According to r2SCAN meta-GGA, hexagonal Nb5Ge3B (11-22) (space group P63/mcm, no. 193) has a work function of 4.26 eV.

At the r2SCAN meta-GGA level, tetragonal Ni2AuAl (1 1 1) (space group P4/mmm, no. 123) (nonmagnetic calculation) shows a work function of 4.73 eV.

At the r2SCAN meta-GGA level, orthorhombic CaPtCd (2 1 0) (space group Pnma, no. 62) shows a work function of 3.50 eV.

According to r2SCAN+rVV10, β-Ta2N (20-21) has a work function of 3.76 eV.

According to DFT (PBEsol), orthorhombic La4Ir (0 0 1) (space group Pbcm, no. 57) has a work function of 2.77 eV.

At the r2SCAN meta-GGA level, monoclinic La2Pd2Ge (1 1 0) (space group C2/c, no. 15) shows a work function of 2.22 eV.

At the r2SCAN meta-GGA level, cubic Ba12PtAu6 (1 1 0) (space group Im-3, no. 204) shows a work function of 2.48 eV.

At the r2SCAN+rVV10 level, hexagonal Gd3Pt5 (10-11) (space group P-62m, no. 189) shows a work function of 3.47 eV.